Computed values

4H(a)-TaSe2 by r2SCAN+D3(BJ) => mean density of states in a window of roughly ±0.4 eV centred on E_F 0.635 states/eV per atom
(110) Sc2NO surface in C2/c, d_slab = 9.5 Å by BEEF-vdW => mean density of states in a window of roughly ±0.2 eV centred on E_F 0.368 states/eV per atom
(10-10) Li3LaAs2 surface in P-3m1, d_slab = 18.7 Å by GGA-PBEsol => CBM depth below vacuum 3.68 eV
BaCaMg in I4mm, neutral barium vacancy (V_Ba), supercell of 27 atoms by r²SCAN => mean density of states in a window of roughly ±0.4 eV centred on E_F 1.037 states/eV per atom